First-principles data

Formula  System  Method  Remark  Result
Os_W defect in a free-standing 2H-WS2 monolayer  -  HSE  such values missed their lab check  (+/0) CTL above the VBM 0.91 eV; (+/0) CTL below the CBM 1.45 eV; ε(+1/0) − E_vac -5.20 eV; (0/-) CTL above the VBM 2.36 eV; (0/-) CTL below the CBM 0.00 eV; ε(0/-1) − E_vac -3.75 eV
single-atom Au adsorbate on the S face of unsupported Janus 2H WSSe monolayer  -  rev-vdW-DF2  such values missed their lab check  (+/0) CTL above the VBM 0.29 eV; (+/0) CTL below the CBM 1.45 eV; ε(+1/0) − E_vac -5.35 eV; (0/-) CTL above the VBM 1.60 eV; (0/-) CTL below the CBM 0.14 eV; ε(0/-1) − E_vac -4.04 eV
4H-SiC  carbon-site zinc, at the 2b Wyckoff position with 4 Si nearest neighbours, average distance 1.88 Å  HSE  the host's gap may be too narrow  (2+/+) CTL above the VBM 0.91 eV; (2+/+) CTL below the CBM 2.23 eV; (+/0) CTL above the VBM 1.62 eV; (+/0) CTL below the CBM 1.52 eV; (0/-) CTL above the VBM 2.27 eV; (0/-) CTL below the CBM 0.87 eV
CuAu-ordered GaAlAs2  aluminum-site titanium, alloy with ordered site occupancies  G0W0 from r²SCAN + r²SCAN relaxation energies  less sure for a partly filled d or f shell; not converged with the cell's size; not checked against measurements  (+/0) CTL above the VBM 0.97 eV